{"formula": "an isolated pair of neutral La and Bi atoms", "case": "lowest electronic state found, positive if the Bi end is positive", "xc": "scalar-relativistic r²SCAN", "dipole moment at a separation of 2.6 Å [D]": -6.76}
{"formula": "electron-impact cracking of RuH2(CO)2 gas to RuH(CO)2⁺ + H + 2e⁻", "xc": "r²SCAN-D4//ωB97X-D3(BJ)", "remark": "not checked against measurements", "thermochemical reaction threshold ΔE(0 K) [eV]": 10.40}
{"formula": "HF2⁻-mediated cleavage of the Si-O bond of Si(OH)2F-OH in water", "case": "explicit solvation by 3 further H2O, 1 mol dm⁻³ etchant, by an associative mechanism", "xc": "DLPNO-CCSD(T)/CBS//B3LYP-D4 plus ωB97M-V/SMD solvation", "remark": "this method missed its lab check", "Gibbs free energy of the product complex relative to the separated reactants at 25 °C [kJ mol⁻¹]": -19.1}
{"formula": "bare W(110)", "case": "surface W atom (bonded to 10 W, and to 2 C of the adsorbate; 0.2 Å above the adsorbate-free surface's top heavy atom) beside the adsorbed product of the step Ru(dmbd)(CO)3 → Ru(dmbd)(CO)2* + CO* (dmbd = 2,3-dimethylbutadiene), coverage 0.88 per nm²", "xc": "PBEsol ΔSCF on r²SCAN+rVV10 geometries", "remark": "its lab check passed, but had no case like this; the product may have lower forms", "W 4f7/2 binding energy (referenced to the Fermi level, calibrated to one measured line) [eV]": 31.43, "XPS chemical shift of W 4f7/2 from the substrate component [eV]": 0.04}